Calculated properties

| Formula | Symmetry | System | Functional | Remark | Result |
|---|---|---|---|---|---|
| an O vacancy holding two H in amorphous InGaZnO4 (cooled at 3 K/ps) | - | mean over sites | HISS + transition-state theory with r2SCAN prefactors | a learned potential made the glass; not checked against measurements; in r2SCAN it would probably ionise first at some sites | log10 of the per-second rate, lowest barrier, for 2 M–H → M–H + hydroxyl at charge 0 and 100 °C -6.9; log10 of the per-second rate, lowest barrier, for 2 M–H → M–H + hydroxyl at charge 0 and 250 °C -1.3; log10 of the per-second rate, lowest barrier, for 2 M–H → M–H + hydroxyl at charge 0 and 400 °C 1.9 |
| hydroxylated (-111) face of monoclinic-phase HfO2 bearing 2.3 terminal and 2.3 bridging OH groups per square nanometer | - | F atom (in F5W; bonded to W; F-W 1.84 Å) of the adsorbed product of the step O-H* + WF6 → O-WF5* + HF, adsorbed at an areal density of 0.76/nm² | HSE06 ΔSCF on r2SCAN+rVV10 geometries | not checked against measurements; the product may have lower forms | F 1s binding energy shift relative to F bonded to W in gas-phase WF6 -3.22 eV |
| O-vacancy defect near the interface of an amorphous Al2O3 film on amorphous InGa3Zn2O8 | - | 2.0 Å into the amorphous Al2O3 from interface 1, total charge +1, reaction: H in the O vacancy → the vacancy + H on a nearby anion | HISS + transition-state theory with a kT/h prefactor | one path at one site in one model; not checked against measurements | common logarithm of the forward rate coefficient in s⁻¹, with zero-point correction, at 125 °C -20.7; common logarithm of the forward rate coefficient in s⁻¹, with zero-point correction, at 400 °C -6.7 |
| amorphous Si3N4 with surface densities of 4.3 NH2 and 4.3 NH per nm² | - | reaction N-H* + Si2H6 → N-SiH2(SiH3)* + H2, in-plane cell area 1.16 nm² | rev-vdW-DF2//r2SCAN+rVV10 | r2SCAN+rVV10 missed its lab check on barriers; a lower path may exist; its edge-sharing tetrahedra may be unusually reactive; one patch of a glass that a learned potential made; the slab has a lower form | E_TS − E_IS, with the adsorbed state as initial state (IS) 1.34 eV; ΔE_TS (vs. separated reactants) 0.88 eV |
| Si | - | vacancy (Va_Si), overall spin moment 0 μB when the defect charge is 0, 1 μB when it is -1 | r²SCAN | the spin is unsure; the carrier changes its orbital on the way; from an extrapolated curve; such barriers missed their lab check, and real ones can be far lower | classical barrier to electron trapping by the defect in charge state 0, from configuration-coordinate curves 0.01 eV |
| (100)-oriented δ-ZnCl2 surface | - | reaction Zn(CH3)* + Cl* → Zn vacancy + ZnCl(CH3)(g) at a top Zn atom (originally bonded to 4 Cl), 1.82 nm² slab cell | ωB97M-V//r2SCAN+rVV10 | not checked against measurements; a state may be metastable | E_des of the etch product 1.66 eV |
| GaAl7N8 | Cm | Sb on Al's site, an ordered alloy, on the 4b site with 4 N neighbours at a mean 1.89 Å | r²SCAN | - | local magnetic moment on the Sb atom in charge state -1, within its PAW sphere 0.18 Bohr magnetons |
| elementary step CO2* → CO* + O* on the Si-terminated (011) surface of IrSi (axes b < a < c) | - | - | r2SCAN+rVV10//rev-vdW-DF2 | the same calculation in rev-vdW-DF2 missed its lab check | transition-state energy relative to the adsorbed reactant 0.72 eV; apparent activation energy relative to the gas-phase reactant -0.51 eV |
| antipolar Pbca phase of ZrO2 with 18.8% Ce substitution on the cation sublattice | - | fully relaxed, single Zr26Ce6O64 SQS | DFT-LDA | - | pseudocubic short-axis length 5.085 Å; middle pseudocubic lattice parameter 5.112 Å; maximum pseudocubic lattice parameter 5.248 Å |
| a-SiO2 slab with 4.1 surface OH per nm² | - | reaction O-H* + Ge2H6 → O-GeH2(GeH3)* + H2, supercell area 1.45 nm², p_gas = 10 Pa | transition-state theory on ωB97M-V//r2SCAN+rVV10 | r2SCAN+rVV10 missed its lab check on sticking probabilities; one patch of a glass that a learned potential made; the slab has a lower form | Arrhenius activation energy at 250 °C, relative to the adsorbed state 1.77 eV; log10[k(250 °C)/s⁻¹] for the adsorbed precursor state reacting -5.3; log10(k_−1/s⁻¹) for the reverse step at 250 °C -6.6; log10 of the reactive sticking probability at 250 °C -16.5 |
| single Cu atom adsorbed on Ru(0001) with a monolayer of H in the fcc hollow sites | - | - | r2SCAN+rVV10 | this method missed its lab check on metal adatoms | adatom adsorption energy E_ads (gas-phase atom as zero, negative if bound) -2.810 eV |
| Al3Lu | Pm-3m | lutetium-on-aluminum-site plus aluminum monovacancy pair | r²SCAN | this method missed its lab check on diffusion in compounds | effective energy of formation of the defect at 300 °C, stoichiometric crystal 3.30 eV |
| gas-phase reaction CrO2Cl2 + HF → CrO2FCl + HCl | - | - | PBE0-D3(BJ) | not checked against measurements | ΔH_rxn at 298 K 10.9 kJ/mol; ΔS of reaction at T = 298 K and p = 1 bar 7 J/(mol K) |
| clean W(110) surface | - | reaction Hf(NMe2)4 → C8H23HfN4* + H* (by C-H scission; Hf(NMe2)4 = tetrakis(dimethylamido)hafnium) at a full inhibitor layer of 1,2-ethanedithiol (bound by ethanedithiol → C2H4* + 2 S* + H2; 2.0 per nm²), less one molecule per cell,, in-plane cell area 1.48 nm² | optB88-vdW//r2SCAN+rVV10 | not checked against measurements | ΔE_TS (vs. separated reactants) -1.11 eV; E_TS − E_IS, with the adsorbed state as initial state (IS) 0.34 eV; ΔE_TS, inhibited minus uninhibited surface, each at its best site 1.81 eV; reaction energy with the products still adsorbed, referenced to the separated reactants -1.40 eV |
| gas-phase dissociative ionization e⁻ + Cu(thd) → Cu⁺ + thd + 2 e⁻ | - | thd: 2,2,6,6-tetramethyl-3,5-heptanedionato | r2SCAN-D4//ωB97X-D3(BJ) | not checked against measurements | thermochemical reaction threshold ΔE(0 K) 11.78 eV |
| gas-phase dissociative ionization e⁻ + Si(iBu)Cl2 → SiCl2⁺ + iBu + 2 e⁻ | - | - | PBE0-D3(BJ)//ωB97X-D3(BJ) | not checked against measurements | thermochemical reaction threshold ΔE(0 K) 11.53 eV |
| GaN | - | Li substituting for Ga (Li_Ga), charge -2, atom: Ga with 4 N at 1.88 to 1.98 Å, 3.1 Å from the defect | PBEsol ΔSCF on r2SCAN geometries | such values missed their lab check, which had only other elements | Ga 2p XPS chemical shift relative to the defect-free host -0.93 eV |
| (001) MgO/BeO superlattice in the rock-salt structure | - | P21 structure at zero stress, 1 + 1 cation planes per period, a ≤ b (pseudocubic) | DFT-LDA | not checked against measurements; the rock-salt cell is probably only metastable | unit-cell edge length a 4.176 Å; lattice constant b 4.181 Å; lattice parameter c 4.034 Å; unit-cell volume per formula unit (V/Z) 17.60 Å³; max. cell-angle deviation from 90° 2.0 ° |
| isolated neutral Nb–Xe diatomic system | - | lowest electronic state found, head-on collision, vs. center-of-mass energy | scalar-relativistic MP2 | not checked against measurements | apsis of the collision at 1000 eV 0.711 Å; apsis of the collision at 3000 eV 0.508 Å |
| Ir substituting for Al at the metastable form of the coincidence interface of IrAl(110) with O-terminated α-quartz SiO2(0001) | - | one antisite atom per 1.27 nm², 10:6 coincidence of surface cells, 0° rotation, SiO2 strained by 1.4% and -0.6% | r²SCAN | not checked against measurements; an idealized interface, with no sites tried inside the SiO2; the partner has distorted; the clean interface may be only metastable; the host has moments that may be an artifact; the conductor would break within itself first; the fracture surfaces are metastable; the bare oxygen-rich face may have a lower form | antisite segregation energy to the free IrAl fracture surface relative to a substitutional site in bulk IrAl (negative if bound) -2.00 eV |
| amorphous In-Ga-Zn-O (In:Ga:Zn = 4:2:3) | - | Zn atom (bonded to 3 O; 3.50 Å from the defect) at an O vacancy holding one H (charge +1; as H on metal; the missing O was bonded to 2 In and 2 Zn; nearest metals Zn at 1.8 Å, Zn at 1.9 Å, In at 2.0 Å, In at 2.6 Å and In at 3.7 Å) | r²SCAN | not checked against measurements; a learned potential made the glass; without the cell's charged background, about 0.2 eV higher per unit of positive charge; with the core hole its sign may differ | initial-state zinc 1s core-electron binding energy minus its mean value in the film without defects 0.50 eV; initial-state Zn 1s core-level shift (CLS) from the same atom's binding energy in the pristine structure -0.03 eV |
| the reaction CH3NC(CH3)NCH2* → CH3CNCH2* + CH3N* on Ni/Si-terminated NiSi(111) | - | - | r2SCAN+rVV10//rev-vdW-DF2 | the same calculation in rev-vdW-DF2 missed its lab check; the surface itself rearranges | transition-state energy relative to the adsorbed reactant 1.01 eV; apparent activation energy relative to the gas-phase reactant -2.64 eV |
| BBB adsorbed on RhAl(110) exposing both Al and Rh atoms | - | - | RPBE//rev-vdW-DF2 | the same calculation in rev-vdW-DF2 missed its lab check | formation energy with BH3(g) and H2(g) as reference states -1.00 eV |
| gas-phase dissociative ionization e⁻ + ZnMe(tBu) → ZnMe + tBu⁺ + 2 e⁻ | - | - | B2GP-PLYP-D3(BJ)//ωB97X-D3(BJ) | not checked against measurements | thermochemical reaction threshold ΔE(0 K) 9.24 eV |